DFT results

Zr2V2GeSi (space group P4mm) / r2SCAN / quadrupole coupling size (Ge) 2.43 MHz / highest NQR line (Ge) 0.405 MHz / field gradient Vzz (Si) -0.61 ×10²¹ V/m² / field gradient's asymmetry (Si) 0.00
Sc4GeSeS2 (space group P2/m) / r2SCAN / interband ε2 (0.5 eV) 11 / interband ε2 (0.75 eV) 15 / interband ε2 (1 eV) 7.7 / interband ε2 (1.25 eV) 7.3 / interband ε2 (1.5 eV) 6.9 / interband ε2 (2 eV) 9.2
CaCd2In (space group Cmcm) / r2SCAN / field gradient Vzz (In) 5.41 ×10²¹ V/m² / field gradient's asymmetry (In) 0.34 / quadrupole coupling size (In) 101 MHz / highest NQR line (In) 16.7 MHz
KCdP3O9 (space group P-6c2) / r2SCAN / field gradient Vzz (P) -7.59 ×10²¹ V/m² / field gradient's asymmetry (P) 0.89
SrCuCrTe3 (space group P2_1/m) / r2SCAN+rVV10 / theoretical band gap 0.15 eV
Pt2PdAl (space group Fmmm) / r2SCAN / states at the Fermi level 0.52 per eV per atom
NOF (space group P212121) / r2SCAN+rVV10 / shear modulus 6.6 GPa / Young's modulus 16.5 GPa / Poisson ratio 0.25 / density 2.03 g/cm³ / hydrostatic bulk modulus 10.9 GPa / universal anisotropy index 0.33 [measured: NOF (solid): density 1.719 g/cm³]
K3Sr2UTe6 (space group C2/m) / r2SCAN+rVV10 / mean electron mass 4.50 electron masses
La4IrSn2 (space group C2/m) / r2SCAN / mean Bader basin volume (La) 26.0 Å³ / mean Bader basin volume (Ir) 34.4 Å³ / mean Bader basin volume (Sn) 40.4 Å³
Li4SeS (space group I41/amd) / r2SCAN / distance to the next valence band 0.00 eV
Fr2U3S8 (space group C2/m) / r2SCAN+rVV10 / electrons per atom (filled shells, U 6d) 2.5 / electrons per atom (filled shells, U 5f) 2.8 / band centre from the valence band top (filled shells, U 5f) -1.32 eV / electrons per atom (filled shells, S 3p) 4.5 / band centre from the valence band top (filled shells, S 3p) -2.55 eV
LiBiZnF6 (space group P-31c) / r2SCAN / distance to the next valence band 0.51 eV
Sc3Zr2Ni2 (space group C2/m) / r2SCAN / states at the Fermi level per eV per atom of its element (Sc 3d) 0.70 / states at the Fermi level per eV per atom of its element (Zr 4d) 1.05 / states at the Fermi level per eV per atom of its element (Ni 3d) 0.32
PtGaSi (space group F-43m) / r2SCAN / states at Fermi level with spin-orbit coupling 0.29 per eV per atom
YbBi2O4I (space group P4/mmm) / r2SCAN / electron density of states mass 13 m_e / effective density of conduction states at 300 K 1.2e+21 per cm³ / distance to the next conduction band of its spin 1.31 eV / hole mass 0.75 m_e / hole density of states mass 3.3 m_e / effective density of valence states at 300 K 1.5e+20 per cm³
C4H8Br4Si (space group P-42_1c) / r2SCAN+rVV10 / nearest neighbours (C–H) 1.09 Å / nearest neighbours (Si–C) 1.87 Å / nearest neighbours (C–Br) 1.97 Å